Computed values

La2Au2Sn (Immm) by DFT-r2SCAN => absorption of a small sphere in water (400 to 700 nm) 21 μm²/μm³, absorption of a small sphere in water (700 to 1350 nm) 5.9 μm²/μm³
tetragonal Mn2CuAu6 (P42/mnm) by DFT-r2SCAN => net moment 1.0 μB per atom
Ho3Mn3Ga2Si (P-62m) by DFT-r2SCAN => plasma frequency 1.69 eV, rms Fermi velocity 2.04 ×10⁵ m/s, resistivity times mean free path 42.3 ×10⁻¹⁶ Ω m², lowest plasma frequency 0.82 eV, highest plasma frequency 2.69 eV, resistivity times mean free path along best axis 18.0 ×10⁻¹⁶ Ω m²
monoclinic UTe4Cl6 (C2/m) by r²SCAN+rVV10 => volume 34 Å³ per atom
Fe3NiN (Pm-3m) by DFT-r2SCAN => reflectance (450 nm) 48 %, reflectance (550 nm) 48 %, reflectance (633 nm) 47 %, reflectance (650 nm) 48 %
trigonal SrMg2Bi2 (P-3m1) by r²SCAN+rVV10 => mean electron mass 0.22 electron masses
triclinic AgSF (P-1) by DFT-r2SCAN => plasma frequency 1.97 eV, rms Fermi velocity 4.36 ×10⁵ m/s, resistivity times mean free path 59.5 ×10⁻¹⁶ Ω m², lowest plasma frequency 0.47 eV, highest plasma frequency 3.08 eV, resistivity times mean free path along best axis 26.7 ×10⁻¹⁶ Ω m²
hexagonal Hf6CoBi2 (P-62m) by DFT-r2SCAN => nearest neighbours (Hf–Co) 2.57 Å, nearest neighbours (Hf–Bi) 3.02 Å